Formula, Space group, Case, Theory, Remark, Result
CsCaCO3F, P-6m2, -, SevenNet-0 (machine-learned potential), -, modulus of rigidity (Hill average) 17.55 GPa; Hill-averaged Young's modulus 46.77 GPa; elastic constant C11 68.35 GPa; elastic constant C12 32.84 GPa; elastic constant C13 35.80 GPa; elastic constant C33 75.05 GPa
Ca3Hf2O7, I4/mmm, -, SevenNet-0 (machine-learned potential), -, E_f -3.23 eV/atom
CaCdSi, F-43m, -, PBEsol, without LO-TO splitting, top zone-centre optical mode 285 cm-1
La3ZnIn2, P4/mmm, +0.75% biaxial strain in the (001) plane, PET-MAD-S 1.6 (machine-learned potential), without LO-TO splitting, top zone-centre optical mode 115 cm-1
SrYInSnO6, R3, -, SOGGA, doubtful: it includes the strain energy of another functional's geometry, E_f -2.38 eV/atom
ω-titanium, -, "+1.5% uniaxial strain along [0001], other dimensions held", MEAM (force field), -, lowest optical-branch frequency at the BZ center (negative for an imaginary mode) 77.93 cm-1
HfMoS3Te, P3m1, at 0.5 GPa, r2SCAN, -, density of electronic states g(E) within roughly 0.2 eV on either side of the Fermi level 0.521 states/eV per atom
ZnCd2O3, Cc, -, HSE06, -, calculated band-gap energy 1.26 eV
TiPt2S2Se4, P3m1, -, rVV10, without LO-TO splitting, top zone-centre optical mode 303 cm-1
Cu7In, Fm-3m, -, r2SCAN, -, E_f 0.04 eV/atom
Ca2Rh2Ag, Immm, -, PET-OMAD-S (machine-learned potential), -, lowest optical-branch frequency at the BZ center (negative for an imaginary mode) 78.30 cm-1
CdBe3S3Se, Pmm2, -, PBEsol+D3(BJ)-ATM, without LO-TO splitting, top zone-centre optical mode 626 cm-1